{"formula": "amorphous SiO2 with 4.1 OH per nm²", "case": "SiCl4 adsorbed, 1.45 nm² cell", "xc": "rev-vdW-DF2//r2SCAN+rVV10", "remark": "not checked against measurements; one patch of a glass that a learned potential made; the reference surface relaxed to a lower form; the slab has a lower form", "molecular adsorption energy (negative if bound) [eV]": -0.54}
{"formula": "β-Si₃N₄", "case": "silicon–nitrogen divacancy (Vac_Si–Vac_N), N site, CN = 3 (Si), d_avg = 1.74 Å, M = 1 μB (q = 0), 0 μB (q = -1), metastable at q = 0", "xc": "HSE06 + one-dimensional multiphonon theory", "remark": "from an extrapolated curve; near or past the s-wave limit, so it only shows fast capture; such values missed their lab check badly, and real capture can be far faster", "direct multiphonon capture cross-section at 300 K (hole capture at charge -1) [cm²]": 3e-13, "direct multiphonon capture cross-section at 150 K (hole capture at charge -1) [cm²]": 5.8e-13, "direct multiphonon capture cross-section at 450 K (hole capture at charge -1) [cm²]": 2.2e-13, "direct multiphonon capture coefficient at 300 K (hole capture at charge -1) [cm³/s]": 3.5e-06, "activation energy of the capture cross-section near 300 K (hole capture at charge -1) [eV]": -0.02}
{"formula": "gas-phase reaction BH2(OtBu) → BH2(OH) + Me2C=CH2", "xc": "transition-state theory on CCSD(T)//PBE0-D3(BJ)", "remark": "not checked against measurements", "log10 of the high-pressure rate constant in s⁻¹ (200 °C)": -12.7, "log10 of the high-pressure rate constant in s⁻¹ (300 °C)": -8.0, "log10 of the high-pressure rate constant in s⁻¹ (400 °C)": -4.7}
{"formula": "substitutional nitrogen impurity (N_O) in an amorphous oxide of In and Ga in the atomic ratio 3:1", "case": "on a threefold O site with Ga (1.81, 1.99 Å) and In (2.10 Å) neighbors in the defect-free host, Fermi energy at the conduction band edge, with respect to ½N₂ and ½O₂", "xc": "HISS", "remark": "a learned potential made the glass; not checked against measurements, and a related check on crystals missed; one site in one model", "formation energy (charge +1) [eV]": 5.27}
{"formula": "indium gallium oxide (amorphous, 1 In per 2 Ga)", "case": "In atom (bonded to 6 O at 2.13 to 2.28 Å), defect-free, melt-quenched sample 1", "xc": "LAK on r2SCAN geometries", "remark": "such values missed their lab check, which had only other elements; a learned potential made the glass", "quadrupole coupling C_Q of ¹¹⁵In [MHz]": 98}
{"formula": "ZrB₂", "sg": "P6/mmm, No. 191", "case": "V_B–H complex, H coordinated by 1 B", "xc": "RPBE on rescaled r2SCAN geometries", "remark": "not checked against measurements", "binding energy of interstitial H to the vacancy (positive if they attract, without zero-point energy) [eV]": 1.82, "binding energy of interstitial H to the vacancy (positive if they attract, with zero-point energy from r2SCAN) [eV]": 1.89}
{"formula": "amorphous mixed oxide of indium, gallium and zinc in the atomic proportions 1:1:2", "case": "In atom (bonded to 5 O; 3.76 Å from the defect) at an O vacancy holding one H (charge +1; as H on metal; the missing O was bonded to 1 In and 2 Zn; nearest metals Zn at 1.8 Å, In at 2.0 Å, Zn at 2.8 Å, Zn at 2.9 Å and Zn at 3.0 Å)", "xc": "DFT-r2SCAN", "remark": "not checked against measurements; a learned potential made the glass; without the cell's charged background, about 0.2 eV higher per unit of positive charge; with the core hole its sign may differ", "initial-state In 1s binding-energy shift (relative to its element's mean in the defect-free film) [eV]": 0.09, "initial-state In 1s binding-energy shift (relative to the same atom without the defect) [eV]": 0.00}
{"formula": "H/Si(001)-(2×1) (fully covered apart from the reacting sites)", "case": "band of the wag of SiH2 bonded to Cl and Ge (one mode per cell) at the reacting site after the step SiH2Cl2(g) → SiH2Cl* + Cl* (at neighbouring atoms of two dimers in one row (bare Ge and bare Ge)), 2.4 nm² surface cell", "xc": "rev-vdW-DF2", "remark": "the product may have lower forms", "harmonic wavenumber [cm-1]": 775}
{"formula": "indium zinc oxide (amorphous, 1 In per 5 Zn)", "case": "O atom (neighbours Zn at 2.03 Å (which has 4 O), In at 2.15 Å (5 O), In at 2.21 Å (5 O), In at 2.28 Å (6 O); 2.7 Å from the defect) at an O vacancy (charge 0; the missing O was bonded to 1 In and 3 Zn; nearest metals Zn at 1.7 Å, Zn at 1.8 Å, Zn at 2.1 Å, In at 2.2 Å and Zn at 2.9 Å)", "xc": "DFT-r2SCAN", "remark": "such values missed their lab check; a learned potential made the glass; it may ionize in a larger cell", "quadrupole coupling C_Q of ¹⁷O [MHz]": -1.32, "field-gradient asymmetry η": 0.53}
{"formula": "indium zinc oxide (amorphous, 1 In per 3 Zn)", "case": "O atom (neighbours Zn at 1.97 Å (which has 4 O), Zn at 2.00 Å (4 O), In at 2.08 Å (5 O), In at 2.37 Å (5 O); 2.54 Å from the defect) at an O vacancy holding two H (charge 0; as two H on metals; the missing O was bonded to 3 In and 1 Zn; nearest metals In at 2.1 Å, Zn at 2.1 Å, In at 2.2 Å, In at 2.6 Å and Zn at 2.9 Å)", "xc": "DFT-r2SCAN", "remark": "not checked against measurements; a learned potential made the glass; with the core hole its sign may differ", "initial-state O 1s binding-energy shift (relative to its element's mean in the defect-free film) [eV]": 0.08, "initial-state O 1s binding-energy shift (relative to the same atom without the defect) [eV]": -0.38}
{"formula": "polar orthorhombic (Pca21) HfO2 with Ce on 9.38% of the cation sites", "case": "stress-free, one quasi-random Hf29Ce3O64 cell, single domain, axis 1 the long one and 3 along the polarization as counted from fluorite", "xc": "DFT-HSE06", "remark": "not checked against measurements", "elastic constant C11 [GPa]": 356, "elastic constant C22 [GPa]": 411, "elastic constant C33 [GPa]": 405, "elastic constant C23 [GPa]": 137, "elastic constant C13 [GPa]": 108, "elastic constant C12 [GPa]": 141}
{"formula": "gas-phase ion-pair formation e⁻ + SH(OEt) → SH⁻ + OEt⁺ (rearranged) + e⁻", "xc": "CCSD(T)//ωB97X-D3(BJ)", "remark": "not checked against measurements", "thermochemical threshold energy at 0 K [eV]": 6.62}